Calculated properties

DyNiGa<sub>4</sub> (Cmcm, No. 63) by r²SCAN with the coupling to phonons => linear specific heat coefficient γ<sub>el</sub> (r2SCAN, incl. any SOC correction) 6.20 mJ/(mol K²)
ScPdCu4 (F-43m) by r²SCAN with the coupling to phonons => linear specific heat coefficient γ<sub>el</sub> (r2SCAN, incl. any SOC correction) 15.74 mJ/(mol K²)